Computed values

SevenNet-0 (machine-learned potential) run on Pd2Pt2NiCu3 (P4/mmm), 2 + 2 superlattice finished: cell volume per atom = 13.8 Å³ per atom
HSE06 run on CaCdP (C2/m) finished: calculated bandgap energy = 1.47 eV
HSE06 run on ScInNb2O8 (P2_1), 2:2 superlattice finished: calculated bandgap energy = 4.00 eV
PBEsol run on TaNbB4 (P6/mmm), 2:2 superlattice finished: elastic tensor component C33 = 465.2 GPa, elastic tensor component C44 = 231.1 GPa, VRH Poisson's ratio = 0.221, longitudinal wave velocity of the polycrystalline aggregate = 7.836 km s⁻¹, transverse elastic wave velocity in the polycrystal = 4.692 km s⁻¹, θD from elastic constants = 741.4 K
optPBE-vdW run on CaCuAuSn2 (P2/c), 2 + 2 superlattice (remark: doubtful: it includes the strain energy of another functional's geometry) finished: formation energy per atom = -0.38 eV per atom
r²SCAN run on Sc4Ag2MgCu (Amm2), 1:1 superlattice finished: density = 5.053 g/cm³, average distance from each atom to its closest neighbor = 2.857 angstrom, cell parameter a = 4.776 angstrom, b-axis lattice constant = 6.865 angstrom, c = 9.690 angstrom, Mg–neighbour distance averaged over the 14 closest atoms = 3.121 angstrom
PET-MAD-S 1.6 (machine-learned potential) run on Nb2AsP (Cm) finished: cell volume per atom = 16.8 Å³ per atom
rVV10 run on Fe3Pt4Ni (I4/mmm) finished: cell volume per atom = 14.2 Å³ per atom